Computed values

The F primary knock-on atom (PKA) in AlF3 (α-AlF3 structure, bonded to 2 Al, 176-atom cell at 0 K, kicked along [-0.58 -0.37 0.94 1], 82° from pointing at a bonded neighbour, on a line that passes 0.9 Å from the F atom 2.8 Å ahead, one trajectory after a recoil of 18.8 eV) was studied in PBEsol on r²SCAN geometries (remark: not checked against measurements), where its max. PE over trajectory frames (perfect lattice taken as zero) equals 12.25 eV.